DFT results

Task: estimate the r2SCAN+rVV10 result for Cu (111) with a ZrC (100) overlayer, lattice match 2.
Answer: W$_{sep}$ 2.36 J/m^2, smallest cross-interface atomic separation 2.06 Å and CPD -0.889 eV